- GaAl3Sb3As (Pmn21): r2SCAN+rVV10 shear modulus 35 GPa, Young's modulus 88 GPa
- B2 AlCo (Pm-3m): DFT-r2SCAN shear modulus 137 GPa, Young's modulus 327 GPa [measured: Young's modulus 300 GPa (B2, 250 K)]
- trigonal Pd3MgK2S2 (P-3m1): DFT-r2SCAN shear modulus 15 GPa, Young's modulus 39 GPa
- tetragonal Pt2Si (I4/mmm): DFT-r2SCAN shear modulus 75 GPa, Young's modulus 203 GPa
- Dy2Ru2O7 (Fd-3m): DFT-r2SCAN shear modulus 98 GPa, Young's modulus 254 GPa
- triclinic MoBiTlO5 (P-1): DFT-r2SCAN shear modulus 9 GPa, Young's modulus 23 GPa
- ZrTa2 (P63/mmc): DFT-r2SCAN shear modulus 29 GPa, Young's modulus 82 GPa
- cubic NiCo7Ge16 (Fm-3m): DFT-r2SCAN shear modulus 43 GPa, Young's modulus 118 GPa